Relaxed structures from a DFT study of CHOH adsorbed on Ir(111) precovered with 1.9 (MeCp) per nm²

They can include metastable forms and reference structures, such as a clean host or a free molecule. Learned potentials proposed many of the starting structures, and made any amorphous part.

A slab (C19H23Ir150O), relaxed in rev-vdW-DF2 with the first 100 atoms held:
193
Lattice="13.643 0 0 -6.8215 11.8152 0 0 0 27.5" pbc="T T F"
Ir 1.364 0.788 6
Ir 4.093 0.788 6
Ir 6.821 0.788 6
Ir 9.55 0.788 6
Ir 12.279 0.788 6
Ir 0 3.151 6
Ir 2.729 3.151 6
Ir 5.457 3.151 6
Ir 8.186 3.151 6
Ir 10.914 3.151 6
Ir -1.364 5.514 6
Ir 1.364 5.514 6
Ir 4.093 5.514 6
Ir 6.822 5.514 6
Ir 9.55 5.514 6
Ir -2.729 7.877 6
Ir 0 7.877 6
Ir 2.729 7.877 6
Ir 5.457 7.877 6
Ir 8.186 7.877 6
Ir -4.093 10.24 6
Ir -1.364 10.24 6
Ir 1.364 10.24 6
Ir 4.093 10.24 6
Ir 6.822 10.24 6
Ir 0 0 8.228
Ir 2.729 0 8.228
Ir 5.457 0 8.228
Ir 8.186 0 8.228
Ir 10.914 0 8.228
Ir -1.364 2.363 8.228
Ir 1.364 2.363 8.228
Ir 4.093 2.363 8.228
Ir 6.822 2.363 8.228
Ir 9.55 2.363 8.228
Ir -2.729 4.726 8.228
Ir 0 4.726 8.228
Ir 2.729 4.726 8.228
Ir 5.457 4.726 8.228
Ir 8.186 4.726 8.228
Ir -4.093 7.089 8.228
Ir -1.364 7.089 8.228
Ir 1.364 7.089 8.228
Ir 4.093 7.089 8.228
Ir 6.821 7.089 8.228
Ir -5.457 9.452 8.228
Ir -2.729 9.452 8.228
Ir 0 9.452 8.228
Ir 2.729 9.452 8.228
Ir 5.457 9.452 8.228
Ir 0 1.575 10.456
Ir 2.729 1.575 10.456
Ir 5.457 1.575 10.456
Ir 8.186 1.575 10.456
Ir 10.914 1.575 10.456
Ir -1.364 3.938 10.456
Ir 1.364 3.938 10.456
Ir 4.093 3.938 10.456
Ir 6.822 3.938 10.456
Ir 9.55 3.938 10.456
Ir -2.729 6.301 10.456
Ir 0 6.301 10.456
Ir 2.729 6.301 10.456
Ir 5.457 6.301 10.456
Ir 8.186 6.301 10.456
Ir -4.093 8.665 10.456
Ir -1.364 8.665 10.456
Ir 1.364 8.665 10.456
Ir 4.093 8.665 10.456
Ir 6.821 8.665 10.456
Ir -5.457 11.027 10.456
Ir -2.729 11.027 10.456
Ir 0 11.027 10.456
Ir 2.729 11.027 10.456
Ir 5.457 11.027 10.456
Ir 1.364 0.788 12.684
Ir 4.093 0.788 12.684
Ir 6.821 0.788 12.684
Ir 9.55 0.788 12.684
Ir 12.279 0.788 12.684
Ir 0 3.151 12.684
Ir 2.729 3.151 12.684
Ir 5.457 3.151 12.684
Ir 8.186 3.151 12.684
Ir 10.914 3.151 12.684
Ir -1.364 5.514 12.684
Ir 1.364 5.514 12.684
Ir 4.093 5.514 12.684
Ir 6.822 5.514 12.684
Ir 9.55 5.514 12.684
Ir -2.729 7.877 12.684
Ir 0 7.877 12.684
Ir 2.729 7.877 12.684
Ir 5.457 7.877 12.684
Ir 8.186 7.877 12.684
Ir -4.093 10.24 12.684
Ir -1.364 10.24 12.684
Ir 1.364 10.24 12.684
Ir 4.093 10.24 12.684
Ir 6.822 10.24 12.684
Ir 0.016 0 14.914
Ir 5.467 -0.001 14.906
Ir 8.19 0.005 14.913
Ir -1.364 2.369 14.902
Ir 1.371 2.378 14.906
Ir 4.098 2.362 14.89
Ir 6.84 2.376 14.93
Ir 9.537 2.357 14.904
Ir -2.721 4.726 14.9
Ir 0.004 4.731 14.909
Ir 2.712 4.721 14.904
Ir 5.47 4.721 14.901
Ir 8.178 4.716 14.905
Ir -4.085 7.103 14.909
Ir -1.349 7.087 14.915
Ir 1.35 7.083 14.907
Ir 4.093 7.087 14.893
Ir 6.832 7.093 14.894
Ir -2.743 9.445 14.91
Ir -5.45 9.454 14.912
Ir 0.003 9.459 14.902
Ir 2.733 9.471 14.909
Ir 5.468 9.455 14.894
Ir -4.106 11.807 14.907
Ir 4.081 11.811 14.907
Ir 10.937 1.593 17.047
Ir 2.762 6.32 17.041
Ir 8.199 6.289 17.047
Ir -2.703 11.048 17.05
Ir 5.451 11.035 17.045
Ir 0 1.564 17.051
Ir 2.746 1.593 17.069
Ir 5.42 1.591 17.058
Ir -1.388 3.929 17.146
Ir 4.093 3.928 17.06
Ir 9.561 3.955 17.072
Ir -2.742 6.309 17.053
Ir 5.438 6.316 17.068
Ir 1.367 8.648 17.055
Ir 4.105 8.65 17.062
Ir -1.354 8.671 17.067
Ir 6.795 8.651 17.145
Ir -0.022 11.008 17.152
Ir 8.188 1.586 17.259
Ir 1.39 3.923 17.303
Ir 6.805 3.962 17.314
Ir 0.001 6.324 17.283
Ir -4.077 8.65 17.277
Ir 2.753 11.002 17.266
Ir -5.464 11.056 17.273
C -0.902 4.224 19.191
C 6.817 4.165 19.199
C 7.263 8.936 19.209
C 0.495 11.261 19.209
C 7.523 0.933 19.255
C 8.924 1.245 19.31
C 0.47 3.641 19.284
H 8.628 4.644 19.33
C -0.691 5.705 19.273
C 0.718 5.985 19.326
C 8.654 8.367 19.262
C -4.016 9.424 19.314
C 7.484 10.424 19.257
C -4.752 10.72 19.311
C 1.892 10.705 19.251
C 2.852 11.775 19.305
C 1.461 4.684 19.37
H 6.743 1.576 19.667
H 0.634 2.64 19.691
H -1.458 6.369 19.675
H 8.825 7.371 19.675
H 2.08 9.707 19.658
H 6.714 11.082 19.666
H 3.847 11.692 19.745
H 9.335 2.147 19.763
H -1.681 3.788 19.829
H 5.937 4.01 19.846
H 1.149 6.884 19.773
H -3.03 9.328 19.769
H -4.328 11.621 19.758
H 3.474 5.318 19.861
O 7.857 4.499 19.959
H 5.268 8.822 20.046
H 3.177 3.57 20.058
H 6.15 7.281 20.059
H -0.607 9.604 20.063
H -1.476 11.161 20.095
C 2.729 4.568 20.172
C 6.26 8.368 20.194
C -0.488 10.69 20.211
H 2.5 4.731 21.242
H 6.586 8.562 21.234
H -0.135 10.866 21.245

A slab (C19H23Ir150O), relaxed in rev-vdW-DF2 with the first 100 atoms held:
193
Lattice="13.643 0 0 -6.8215 11.8152 0 0 0 27.5" pbc="T T F"
Ir 1.364 0.788 6
Ir 4.093 0.788 6
Ir 6.821 0.788 6
Ir 9.55 0.788 6
Ir 12.279 0.788 6
Ir 0 3.151 6
Ir 2.729 3.151 6
Ir 5.457 3.151 6
Ir 8.186 3.151 6
Ir 10.914 3.151 6
Ir -1.364 5.514 6
Ir 1.364 5.514 6
Ir 4.093 5.514 6
Ir 6.822 5.514 6
Ir 9.55 5.514 6
Ir -2.729 7.877 6
Ir 0 7.877 6
Ir 2.729 7.877 6
Ir 5.457 7.877 6
Ir 8.186 7.877 6
Ir -4.093 10.24 6
Ir -1.364 10.24 6
Ir 1.364 10.24 6
Ir 4.093 10.24 6
Ir 6.822 10.24 6
Ir 0 0 8.228
Ir 2.729 0 8.228
Ir 5.457 0 8.228
Ir 8.186 0 8.228
Ir 10.914 0 8.228
Ir -1.364 2.363 8.228
Ir 1.364 2.363 8.228
Ir 4.093 2.363 8.228
Ir 6.822 2.363 8.228
Ir 9.55 2.363 8.228
Ir -2.729 4.726 8.228
Ir 0 4.726 8.228
Ir 2.729 4.726 8.228
Ir 5.457 4.726 8.228
Ir 8.186 4.726 8.228
Ir -4.093 7.089 8.228
Ir -1.364 7.089 8.228
Ir 1.364 7.089 8.228
Ir 4.093 7.089 8.228
Ir 6.821 7.089 8.228
Ir -5.457 9.452 8.228
Ir -2.729 9.452 8.228
Ir 0 9.452 8.228
Ir 2.729 9.452 8.228
Ir 5.457 9.452 8.228
Ir 0 1.575 10.456
Ir 2.729 1.575 10.456
Ir 5.457 1.575 10.456
Ir 8.186 1.575 10.456
Ir 10.914 1.575 10.456
Ir -1.364 3.938 10.456
Ir 1.364 3.938 10.456
Ir 4.093 3.938 10.456
Ir 6.822 3.938 10.456
Ir 9.55 3.938 10.456
Ir -2.729 6.301 10.456
Ir 0 6.301 10.456
Ir 2.729 6.301 10.456
Ir 5.457 6.301 10.456
Ir 8.186 6.301 10.456
Ir -4.093 8.665 10.456
Ir -1.364 8.665 10.456
Ir 1.364 8.665 10.456
Ir 4.093 8.665 10.456
Ir 6.821 8.665 10.456
Ir -5.457 11.027 10.456
Ir -2.729 11.027 10.456
Ir 0 11.027 10.456
Ir 2.729 11.027 10.456
Ir 5.457 11.027 10.456
Ir 1.364 0.788 12.684
Ir 4.093 0.788 12.684
Ir 6.821 0.788 12.684
Ir 9.55 0.788 12.684
Ir 12.279 0.788 12.684
Ir 0 3.151 12.684
Ir 2.729 3.151 12.684
Ir 5.457 3.151 12.684
Ir 8.186 3.151 12.684
Ir 10.914 3.151 12.684
Ir -1.364 5.514 12.684
Ir 1.364 5.514 12.684
Ir 4.093 5.514 12.684
Ir 6.822 5.514 12.684
Ir 9.55 5.514 12.684
Ir -2.729 7.877 12.684
Ir 0 7.877 12.684
Ir 2.729 7.877 12.684
Ir 5.457 7.877 12.684
Ir 8.186 7.877 12.684
Ir -4.093 10.24 12.684
Ir -1.364 10.24 12.684
Ir 1.364 10.24 12.684
Ir 4.093 10.24 12.684
Ir 6.822 10.24 12.684
Ir -1.363 2.377 14.911
Ir 1.368 2.366 14.912
Ir 4.091 2.358 14.897
Ir 6.815 2.374 14.906
Ir 9.551 2.362 14.882
Ir -2.709 4.714 14.909
Ir 0 4.728 14.909
Ir 2.721 4.724 14.903
Ir 5.465 4.715 14.906
Ir 8.171 4.72 14.9
Ir -4.086 7.093 14.893
Ir -1.343 7.078 14.908
Ir 1.357 7.091 14.93
Ir 4.093 7.102 14.917
Ir 6.819 7.088 14.884
Ir 0.007 9.449 14.897
Ir 5.441 9.444 14.905
Ir -5.458 9.475 14.904
Ir -2.727 9.472 14.911
Ir 2.731 9.451 14.91
Ir -6.813 11.807 14.918
Ir -4.093 11.813 14.909
Ir -1.373 11.802 14.917
Ir 1.379 11.812 14.92
Ir 4.079 11.806 14.905
Ir -0.037 1.557 17.037
Ir -2.761 6.32 17.04
Ir 2.766 6.279 17.04
Ir -4.101 8.625 17.048
Ir 5.468 11.033 17.045
Ir 2.74 1.589 17.127
Ir 5.478 1.584 17.054
Ir 8.191 1.595 17.073
Ir 10.887 1.592 17.065
Ir 1.385 3.933 17.132
Ir 4.098 3.936 17.072
Ir 9.536 3.93 17.061
Ir 5.473 6.308 17.069
Ir 8.189 6.316 17.076
Ir 6.824 8.638 17.065
Ir -1.357 8.667 17.056
Ir 1.349 8.674 17.135
Ir -0.013 11.036 17.055
Ir -1.404 3.916 17.301
Ir 6.82 3.938 17.335
Ir -0.014 6.313 17.279
Ir 4.117 8.654 17.288
Ir -5.481 11.017 17.276
Ir -2.697 11.01 17.301
Ir 2.72 11.071 17.304
C 2.726 1.04 19.179
C 6.818 4.004 19.232
C 0.89 4.197 19.179
C 1.842 8.934 19.187
C 1.543 0.126 19.263
C 3.91 0.134 19.278
C -0.486 3.622 19.275
C 0.687 5.675 19.261
C -0.719 5.969 19.321
C 3.232 8.378 19.273
C 4.178 9.46 19.324
C 2.022 10.414 19.283
C -4.83 10.576 19.316
C -1.47 4.672 19.366
H 7.492 5.75 19.394
C -3.331 10.573 19.363
C 3.42 10.752 19.368
H 0.589 0.462 19.674
H 4.86 0.486 19.686
H -0.66 2.627 19.691
H 1.459 6.323 19.674
H 3.44 7.388 19.684
H 1.236 11.057 19.688
H 11.779 0.384 19.846
H 2.729 1.931 19.819
H 1.668 3.768 19.822
H -1.138 6.867 19.779
H 1.072 8.49 19.833
H 5.169 9.379 19.775
H -5.398 9.761 19.768
H 6.476 3.17 19.867
H 10.176 5.334 19.881
H -2.915 8.512 19.87
H 10.431 3.582 20.043
O 7.199 5.008 20.005
H -1.518 9.611 20.037
H 10.114 0.975 20.069
C 10.767 0.096 20.171
C 10.906 4.565 20.172
C -2.608 9.527 20.167
H -2.5 4.703 21.243
H -2.845 9.659 21.24
H 3.991 11.627 21.239

A slab (C19H23Ir150O), relaxed in rev-vdW-DF2 with the first 100 atoms held:
193
Lattice="13.643 0 0 -6.8215 11.8152 0 0 0 27.5" pbc="T T F"
Ir 1.364 0.788 6
Ir 4.093 0.788 6
Ir 6.821 0.788 6
Ir 9.55 0.788 6
Ir 12.279 0.788 6
Ir 0 3.151 6
Ir 2.729 3.151 6
Ir 5.457 3.151 6
Ir 8.186 3.151 6
Ir 10.914 3.151 6
Ir -1.364 5.514 6
Ir 1.364 5.514 6
Ir 4.093 5.514 6
Ir 6.822 5.514 6
Ir 9.55 5.514 6
Ir -2.729 7.877 6
Ir 0 7.877 6
Ir 2.729 7.877 6
Ir 5.457 7.877 6
Ir 8.186 7.877 6
Ir -4.093 10.24 6
Ir -1.364 10.24 6
Ir 1.364 10.24 6
Ir 4.093 10.24 6
Ir 6.822 10.24 6
Ir 0 0 8.228
Ir 2.729 0 8.228
Ir 5.457 0 8.228
Ir 8.186 0 8.228
Ir 10.914 0 8.228
Ir -1.364 2.363 8.228
Ir 1.364 2.363 8.228
Ir 4.093 2.363 8.228
Ir 6.822 2.363 8.228
Ir 9.55 2.363 8.228
Ir -2.729 4.726 8.228
Ir 0 4.726 8.228
Ir 2.729 4.726 8.228
Ir 5.457 4.726 8.228
Ir 8.186 4.726 8.228
Ir -4.093 7.089 8.228
Ir -1.364 7.089 8.228
Ir 1.364 7.089 8.228
Ir 4.093 7.089 8.228
Ir 6.821 7.089 8.228
Ir -5.457 9.452 8.228
Ir -2.729 9.452 8.228
Ir 0 9.452 8.228
Ir 2.729 9.452 8.228
Ir 5.457 9.452 8.228
Ir 0 1.575 10.456
Ir 2.729 1.575 10.456
Ir 5.457 1.575 10.456
Ir 8.186 1.575 10.456
Ir 10.914 1.575 10.456
Ir -1.364 3.938 10.456
Ir 1.364 3.938 10.456
Ir 4.093 3.938 10.456
Ir 6.822 3.938 10.456
Ir 9.55 3.938 10.456
Ir -2.729 6.301 10.456
Ir 0 6.301 10.456
Ir 2.729 6.301 10.456
Ir 5.457 6.301 10.456
Ir 8.186 6.301 10.456
Ir -4.093 8.665 10.456
Ir -1.364 8.665 10.456
Ir 1.364 8.665 10.456
Ir 4.093 8.665 10.456
Ir 6.821 8.665 10.456
Ir -5.457 11.027 10.456
Ir -2.729 11.027 10.456
Ir 0 11.027 10.456
Ir 2.729 11.027 10.456
Ir 5.457 11.027 10.456
Ir 1.364 0.788 12.684
Ir 4.093 0.788 12.684
Ir 6.821 0.788 12.684
Ir 9.55 0.788 12.684
Ir 12.279 0.788 12.684
Ir 0 3.151 12.684
Ir 2.729 3.151 12.684
Ir 5.457 3.151 12.684
Ir 8.186 3.151 12.684
Ir 10.914 3.151 12.684
Ir -1.364 5.514 12.684
Ir 1.364 5.514 12.684
Ir 4.093 5.514 12.684
Ir 6.822 5.514 12.684
Ir 9.55 5.514 12.684
Ir -2.729 7.877 12.684
Ir 0 7.877 12.684
Ir 2.729 7.877 12.684
Ir 5.457 7.877 12.684
Ir 8.186 7.877 12.684
Ir -4.093 10.24 12.684
Ir -1.364 10.24 12.684
Ir 1.364 10.24 12.684
Ir 4.093 10.24 12.684
Ir 6.822 10.24 12.684
Ir 0.001 0.019 14.905
Ir 2.729 0.007 14.892
Ir 5.472 0.003 14.918
Ir 8.171 0 14.907
Ir 10.912 0.014 14.907
Ir 9.559 2.345 14.926
Ir 1.356 2.354 14.913
Ir 4.097 2.354 14.909
Ir 6.816 2.361 14.892
Ir 12.278 2.358 14.916
Ir -0.007 4.716 14.9
Ir 2.722 4.725 14.884
Ir 5.463 4.738 14.898
Ir 8.183 4.731 14.903
Ir 10.916 4.716 14.901
Ir -1.367 7.103 14.913
Ir 1.362 7.099 14.899
Ir 4.109 7.083 14.898
Ir 6.819 7.091 14.909
Ir 9.544 7.081 14.897
Ir -2.718 9.438 14.902
Ir 5.471 9.449 14.908
Ir 8.168 9.448 14.918
Ir -0.006 9.453 14.916
Ir 2.72 9.453 14.903
Ir 4.077 3.991 17.049
Ir -4.083 8.661 17.05
Ir 4.074 8.681 17.04
Ir -2.756 10.991 17.021
Ir 5.45 11.015 17.043
Ir 8.141 1.584 17.08
Ir 6.808 3.901 17.052
Ir 9.523 3.946 17.055
Ir -1.377 3.966 17.132
Ir 1.398 3.954 17.052
Ir -2.743 6.289 17.068
Ir 0.011 6.27 17.056
Ir 2.715 6.29 17.061
Ir 8.21 6.286 17.149
Ir 1.391 8.637 17.146
Ir -5.443 11.039 17.067
Ir 2.737 11.033 17.053
Ir 2.76 1.561 17.192
Ir 5.429 1.595 17.231
Ir 0.038 1.574 17.277
Ir 10.892 1.565 17.288
Ir 5.443 6.284 17.262
Ir -1.383 8.634 17.281
Ir 6.829 8.694 17.282
Ir 0.007 11.045 17.282
C 4.039 1.523 18.828
C -1.407 3.419 19.183
C 7.739 6.574 19.209
C 0.912 8.871 19.206
C 11.61 1.112 19.327
C 11.093 2.454 19.275
C -0.186 2.57 19.265
H 3.931 3.382 19.319
C 6.36 5.981 19.252
C 5.368 7.019 19.308
C 7.495 8.059 19.263
C -0.498 8.344 19.258
C 6.081 8.327 19.313
C -1.432 9.438 19.324
C 0.743 10.359 19.261
C -0.647 10.705 19.329
H 4.033 0.573 19.385
C -0.536 1.177 19.362
H 0.761 2.961 19.645
H 6.205 4.973 19.645
H 10.129 2.747 19.695
H -0.699 7.353 19.673
H 8.251 8.725 19.688
H 1.538 10.994 19.659
H 11.078 0.272 19.778
O 4.002 2.51 19.791
H -1.446 4.316 19.813
H 4.383 6.901 19.758
H 5.635 9.212 19.77
H -2.422 9.374 19.778
H 6.947 10.979 19.83
H -1.012 11.614 19.805
H 9.739 6.472 20.037
H 1.988 7.184 20.034
H 1.338 0.432 20.117
H 8.854 4.929 20.066
H 2.886 8.725 20.074
C 0.266 0.198 20.177
C 8.748 6.017 20.194
C 1.891 8.27 20.194
H -0.048 0.256 21.235
H 8.427 6.218 21.234
H 1.55 8.443 21.232

A slab (C19H23Ir150O), relaxed in rev-vdW-DF2 with the first 100 atoms held:
193
Lattice="13.643 0 0 -6.8215 11.8152 0 0 0 27.5" pbc="T T F"
Ir 1.364 0.788 6
Ir 4.093 0.788 6
Ir 6.821 0.788 6
Ir 9.55 0.788 6
Ir 12.279 0.788 6
Ir 0 3.151 6
Ir 2.729 3.151 6
Ir 5.457 3.151 6
Ir 8.186 3.151 6
Ir 10.914 3.151 6
Ir -1.364 5.514 6
Ir 1.364 5.514 6
Ir 4.093 5.514 6
Ir 6.822 5.514 6
Ir 9.55 5.514 6
Ir -2.729 7.877 6
Ir 0 7.877 6
Ir 2.729 7.877 6
Ir 5.457 7.877 6
Ir 8.186 7.877 6
Ir -4.093 10.24 6
Ir -1.364 10.24 6
Ir 1.364 10.24 6
Ir 4.093 10.24 6
Ir 6.822 10.24 6
Ir 0 0 8.228
Ir 2.729 0 8.228
Ir 5.457 0 8.228
Ir 8.186 0 8.228
Ir 10.914 0 8.228
Ir -1.364 2.363 8.228
Ir 1.364 2.363 8.228
Ir 4.093 2.363 8.228
Ir 6.822 2.363 8.228
Ir 9.55 2.363 8.228
Ir -2.729 4.726 8.228
Ir 0 4.726 8.228
Ir 2.729 4.726 8.228
Ir 5.457 4.726 8.228
Ir 8.186 4.726 8.228
Ir -4.093 7.089 8.228
Ir -1.364 7.089 8.228
Ir 1.364 7.089 8.228
Ir 4.093 7.089 8.228
Ir 6.821 7.089 8.228
Ir -5.457 9.452 8.228
Ir -2.729 9.452 8.228
Ir 0 9.452 8.228
Ir 2.729 9.452 8.228
Ir 5.457 9.452 8.228
Ir 0 1.575 10.456
Ir 2.729 1.575 10.456
Ir 5.457 1.575 10.456
Ir 8.186 1.575 10.456
Ir 10.914 1.575 10.456
Ir -1.364 3.938 10.456
Ir 1.364 3.938 10.456
Ir 4.093 3.938 10.456
Ir 6.822 3.938 10.456
Ir 9.55 3.938 10.456
Ir -2.729 6.301 10.456
Ir 0 6.301 10.456
Ir 2.729 6.301 10.456
Ir 5.457 6.301 10.456
Ir 8.186 6.301 10.456
Ir -4.093 8.665 10.456
Ir -1.364 8.665 10.456
Ir 1.364 8.665 10.456
Ir 4.093 8.665 10.456
Ir 6.821 8.665 10.456
Ir -5.457 11.027 10.456
Ir -2.729 11.027 10.456
Ir 0 11.027 10.456
Ir 2.729 11.027 10.456
Ir 5.457 11.027 10.456
Ir 1.364 0.788 12.684
Ir 4.093 0.788 12.684
Ir 6.821 0.788 12.684
Ir 9.55 0.788 12.684
Ir 12.279 0.788 12.684
Ir 0 3.151 12.684
Ir 2.729 3.151 12.684
Ir 5.457 3.151 12.684
Ir 8.186 3.151 12.684
Ir 10.914 3.151 12.684
Ir -1.364 5.514 12.684
Ir 1.364 5.514 12.684
Ir 4.093 5.514 12.684
Ir 6.822 5.514 12.684
Ir 9.55 5.514 12.684
Ir -2.729 7.877 12.684
Ir 0 7.877 12.684
Ir 2.729 7.877 12.684
Ir 5.457 7.877 12.684
Ir 8.186 7.877 12.684
Ir -4.093 10.24 12.684
Ir -1.364 10.24 12.684
Ir 1.364 10.24 12.684
Ir 4.093 10.24 12.684
Ir 6.822 10.24 12.684
Ir 2.732 0.001 14.912
Ir 4.081 2.348 14.91
Ir 1.377 2.355 14.912
Ir 6.821 2.373 14.907
Ir 9.558 2.359 14.902
Ir 12.274 2.356 14.903
Ir -2.726 4.744 14.905
Ir -0.005 4.743 14.905
Ir 2.728 4.722 14.883
Ir 5.474 4.716 14.902
Ir 8.178 4.716 14.899
Ir -4.079 7.078 14.918
Ir -1.366 7.086 14.912
Ir 1.351 7.077 14.914
Ir 4.085 7.097 14.888
Ir 6.824 7.09 14.89
Ir -0.004 9.449 14.897
Ir -5.455 9.461 14.899
Ir -2.72 9.461 14.928
Ir 2.726 9.467 14.907
Ir 5.459 9.473 14.902
Ir -1.382 11.806 14.91
Ir 1.37 11.802 14.914
Ir 4.091 11.812 14.91
Ir 6.818 11.803 14.923
Ir -0.002 1.617 17.038
Ir 5.481 1.588 17.048
Ir 8.162 1.591 17.049
Ir -1.372 3.916 17.044
Ir -4.128 8.639 17.038
Ir 4.098 8.622 17.044
Ir 9.54 3.931 17.066
Ir 1.391 3.951 17.06
Ir 4.086 3.964 17.064
Ir 2.753 6.292 17.07
Ir 5.453 6.317 17.08
Ir 8.169 6.312 17.067
Ir 6.82 8.645 17.065
Ir -1.35 8.674 17.128
Ir 1.376 8.664 17.051
Ir -5.465 11.007 17.123
Ir -0.003 11.021 17.065
Ir 10.908 1.603 17.162
Ir 2.724 1.621 17.309
Ir 6.826 3.94 17.333
Ir -2.747 6.283 17.286
Ir 0.039 6.287 17.299
Ir -2.714 11.032 17.279
Ir 2.687 11.021 17.262
Ir 5.462 11.022 17.264
C 10.864 1.009 19.215
C 6.93 4.075 19.223
C -1.372 8.125 19.182
C -5.004 11.288 19.176
C 9.69 0.069 19.253
C 12.056 0.094 19.256
C 2.005 0.953 19.274
C -2.055 5.829 19.324
C -2.537 7.184 19.271
C -0.172 7.245 19.276
C 3.324 10.521 19.298
C 4.813 10.535 19.3
C -3.622 10.728 19.26
C -2.667 11.8 19.326
C 3.405 1.28 19.375
H 6.011 5.708 19.398
C -0.556 5.859 19.366
H 8.732 0.398 19.664
H 12.995 0.448 19.682
H 1.234 1.606 19.694
H -3.5 7.485 19.689
H 0.776 7.615 19.673
H -3.447 9.732 19.665
H 2.761 9.693 19.731
H 5.392 9.721 19.738
H 0.056 3.824 19.803
H -2.612 5.009 19.778
H -1.379 9.016 19.823
H -5.765 10.821 19.815
H -1.676 11.715 19.778
H 7.439 3.327 19.856
H 4.972 2.645 19.956
O 6.452 5.035 19.999
H 9.97 2.781 20.083
H 11.747 2.755 20.142
H 3.337 3.334 20.052
H 1.299 5.058 20.112
C 10.846 2.132 20.233
C 3.928 2.42 20.204
C 0.221 4.849 20.168
H -0.094 4.898 21.227
H 10.808 1.724 21.262
H 3.881 2.144 21.274
